Simulation summary

| compound | system | functional | O-C distance in the transition state (breaking bond) [Å] | magnitude of the transition state's imaginary frequency (rigid slab) [cm-1] | net Bader charge on the adsorbate in the transition state [e] | zero-point correction to the forward barrier [eV] |
|---|---|---|---|---|---|---|
| the reaction HCOOH* → CHOH* + O* on Ir(211) precovered with 1.6 (Cp) per nm² | 1.82 nm² cell | rev-vdW-DF2 | 1.98 | 388 | -0.57 | -0.05 |